Simulation summary

| crystal | symmetry | case | functional | ionization energy [eV] |
|---|---|---|---|---|
| GaAl2Te3 | C2/m | sheet, 1 layer | r2SCAN+rVV10 | 5.2 |